Calculated properties

[PBEsol] polar orthorhombic (Pca21) Hf0.5Zr0.5O2, (111) film at -1% biaxial strain, one quasi-random Hf16Zr16O64 cell, single domain, axis 1 the long one and 3 along the polarization as counted from fluorite (remark: not checked against measurements): elastic stiffness C44 = 88 GPa, elastic stiffness C55 = 94 GPa, elastic stiffness C66 = 133 GPa
[r2SCAN with HSE06 band edges] cubic Y2O3 [Ia-3], B on O's site (remark: a charge may not be stable; the carriers may be the host's own; a further charge may be stable): minimum stable charge state = -3 e